{"compound": "cubic Ra2LuMoO6(110) slab", "space_group": "Fm-3m", "system": "11.8 Å thick film", "method": "r²SCAN+D3(BJ)", "theoretical electronic band gap [eV]": 0.00}
{"compound": "Nb4Mn4Ni4Al3Ga", "space_group": "P-43m", "method": "PET-OMat-S (machine-learned potential)", "shear modulus (VRH average) [GPa]": 57.12, "polycrystalline Young's modulus (Hill) [GPa]": 155.3, "highest phonon frequency at q = 0 for the cell used in the calculation [cm-1]": 328.7, "mixing energy relative to NbMnNiAl and NbMnNiGa in the F-43m structure [meV atom⁻¹]": -0.720, "Hill-averaged Poisson ratio": 0.359, "polycrystalline longitudinal elastic wave velocity v_l [km s⁻¹]": 5.885}
{"compound": "tetragonal MgZnO2", "space_group": "P-421m", "system": "neutral O-site vacancy (next to 1 Mg and 3 Zn), 32-atom cell, μ_i = μ_i(pure element)", "method": "r²SCAN+D3(BJ)", "energy of formation [eV]": 4.68}
{"compound": "monoclinic Pd2Au8Ag", "space_group": "C2/m", "method": "PBEsol", "remark": "without LO-TO splitting", "ω_max(Γ) [cm-1]": 168}